According to LAK on r²SCAN geometries, an O atom (bonded to 1 Ga and 3 Zn; 3.09 Å from the defect) at interstitial H (charge +1; as a hydroxyl; nearest metals Zn at 2.5 Å, Zn at 2.5 Å, Zn at 2.7 Å, Zn at 2.9 Å and Zn at 3.2 Å) in amorphous Ga-Zn-O with Ga:Zn = 1:2 (remark: such values missed their lab check; a learned potential made the glass; includes a lasting rearrangement of the glass) has a ¹⁷O quadrupolar coupling constant C_Q of 1.96 MHz.

According to HSE06 on r²SCAN+rVV10 geometries, a 5-layer stack of BN in Ab Ca Bc Ab Ba stacking (stacking listed bottom to top, anions in uppercase) (remark: not checked against measurements) has a calculated energy band gap of 5.41 eV.

According to r²SCAN, an In atom (bonded to 5 O; 2.75 Å from the defect) at interstitial H (charge -1; as a hydroxyl; nearest metals Ga at 2.4 Å, In at 2.7 Å, In at 2.8 Å, In at 2.8 Å and In at 3.2 Å) in amorphous In-Ga oxide (In:Ga = 2:1) (remark: not checked against measurements; a learned potential made the glass; it may ionize in a larger cell; metals trap two of the electrons, and in HSE06 such forms are almost never as stable as charge +1; without the cell's charged background, about 0.2 eV higher per unit of positive charge; with the core hole its sign may differ) has an In 1s binding energy shift in the initial-state approximation, relative to the In mean in the pristine film of 0.16 eV and an initial-state ΔBE(In 1s) vs. the same atom without the defect of 0.08 eV.

According to LAK on r²SCAN geometries, a Zn atom (bonded to 4 O; to 5 O without the defect; 3.92 Å from the defect) at an O vacancy (charge 0; the missing O was bonded to 2 In, 1 Ga and 1 Zn; nearest metals In at 1.9 Å, Zn at 2.0 Å, Ga at 2.0 Å, In at 2.1 Å and Zn at 3.3 Å) in amorphous InGaZnO4 (remark: such values missed their lab check; a learned potential made the glass) has a ⁶⁷Zn C_Q of 43.4 MHz.

According to HISS, a Hf self-interstitial (Hf_i) in m-HfO2 (total magnetic moment 0 μB for q = +2 and 1 μB for q = +1) (remark: this method missed its lab check) has a transition level ε(+2/+1) measured from the VBM of 4.95 eV and a transition level ε(+2/+1) measured down from the CBM of 1.62 eV.

According to GGA-PBEsol, Ge on Ga's site next to a vacancy of Ga in zinc-blende GaAs (F-43m) (in the lowest form on its migration path) (remark: the same calculation in r2SCAN missed its lab check) has a relaxation volume (charge state -2, electron reservoir at the VBM) of -19.5 Å^3 and a relaxation volume ΔV_rel of the -2 charge state, Fermi energy at the conduction band edge of -53.7 Å^3.

At the transition-state theory on optB88-vdW//r²SCAN+rVV10 level, (cyclopentadienyl)tris(dimethylamido)hafnium adsorbed on a full inhibitor layer of butanethiol (bound by BuSH → C4H9* + S* + ½ H2; 2.7 per nm²), less one molecule per cell, on pristine W(110) (lateral cell area: 1.48 nm²) (remark: not checked against measurements; with estimated vibrations) shows an Arrhenius activation energy for molecular desorption (250 °C) of 1.36 eV, a decadic logarithm of the molecular desorption rate constant in s⁻¹ at 150 °C of 7.8, a decadic logarithm of the molecular desorption rate constant in s⁻¹ at 250 °C of 10.9 and a decadic logarithm of the molecular desorption rate constant in s⁻¹ at 350 °C of 13.0.

According to r²SCAN, Ir (Fm-3m) (under a constant hydrostatic tension of 2 GPa, in shear on (111) along [11-2], other stresses relaxed, stress and strain counted from the hydrostatic state) (remark: past the first instability in r2SCAN) has an enthalpy of deformation (12.2% strain in shear) of 120.5 meV atom⁻¹, an enthalpy of deformation (14% strain in shear) of 150.6 meV atom⁻¹, an enthalpy of deformation (15% strain in shear) of 167.7 meV atom⁻¹ and an enthalpy of deformation (17.5% strain in shear) of 211.0 meV atom⁻¹.